Calculated properties

[DFT-PBE] TiMoN2 (space group P-6m2), (11-20) surface, 5.7 Å film: mean NN distance = 2.047 Å, slab thickness between the outermost nuclei = 4.202 Å, shortest interatomic distance d_min = 1.984 Å
[DFT-PBE] magnesium zinc oxide (MgZn2O3) (space group I-4m2, no. 119), Cu(Mg), 1-in-5 replacement: total magnetic moment per cell = 1 Bohr magnetons, largest local magnetic moment (spin contribution) = 0.548 Bohr magnetons
[DFT (LDA)] (001)-oriented ordered Ge0.5Si0.5O2 surface (space group P2_1/c, no. 14), 4.7 Å thick: E_surf = 1.41 J/m²
[revPBE] Ti (space group Fm-3m), (001) surface, 10.1 Å film: electron work function = 3.82 eV; vs measured: Ti (hcp, P63/mmc): work function 4.33 eV
[DFT (LDA)] CrMo3C2N2 (space group P-6m2), (11-20) surface, 4.2 Å film (remark: doubtful): electron work function = 4.51 eV
[r2SCAN+D3(BJ)] ordered SnS0.5Se1.5 (space group P2_1/m, no. 11): average interlayer spacing = 6.190 Å
[DFT-PBE] titanium niobium silicide (TiNbSi2) (space group Immm, no. 71): ΔHf = -0.46 eV/atom
[r2SCAN+D4] (100)-oriented cotunnite-type calcium hydride surface (space group Pnma, no. 62), 8.9 Å thick: electron affinity = 2.05 eV
[DFT (LDA)] WS2, neutral S vacancy in a sheet, 36-atom cell, S-rich (remark: doubtful: it includes the strain energy of another functional's geometry): formation energy = 3.45 eV
[SevenNet-0 (machine-learned potential)] zinc germanium nitride (ZnGeN2) (space group R3m, no. 160): compression modulus = 156 GPa
[DFT-PBEsol] InGaN2 (space group P3m1), (11-20) surface, 8.4 Å film: mean NN distance = 1.957 Å, slab thickness between the outermost nuclei = 7.046 Å, shortest interatomic distance d_min = 1.849 Å
[SevenNet-0 (machine-learned potential)] chalcopyrite ZnSiP2 (space group I-42d), (110) surface, 7.6 Å film: E_surf = 0.63 J/m²
[optB88-vdW] magnesium iridium silicide (MgIr2Si) (space group Fm-3m, no. 225) (remark: doubtful: it includes the strain energy of another functional's geometry): ΔHf = -0.35 eV/atom
[DFT-PBEsol] trigonal lithium niobate: low-frequency dielectric constant = 38.7; vs measured: static permittivity 28 (single crystal, along polar axis)
[MS2] skutterudite iridium triantimonide, V(Ir)^{0}, 32-site supercell, μ_Sb at the Sb-rich limit (remark: doubtful: it includes the strain energy of another functional's geometry): formation energy = 1.70 eV
[SevenNet-0+D3(BJ) (machine-learned potential)] WMoS2Se2 (space group P3m1), neutral S-on-W antisite, 24-atom cell, from the pure elements: formation energy = 3.90 eV